Computed values

Compound, Case, Theory, Remark, "log₁₀ of the equilibrium fractional surface coverage of the undissociated molecule at 250 °C, reactions excluded"
"hydroxylated rutile SnO2(110), with 4.7 terminal OH and 4.7 bridging OH per nm²", "(dimethylamino)trimethylsilane adsorbed, 1.29 nm² supercell, gas pressure 10 Pa", transition-state theory on r2SCAN+rVV10, "not checked against measurements; a lower, reacted state exists; sensitive to the slab's thickness", -6.8